Computed values

formula, symmetry, method, magnetic moment per atom [Bohr magnetons per atom]
SrP2O3N2, Cm, DFT (PBE), 0.00
AlZrTe, P-3m1, r²SCAN+rVV10, 0.00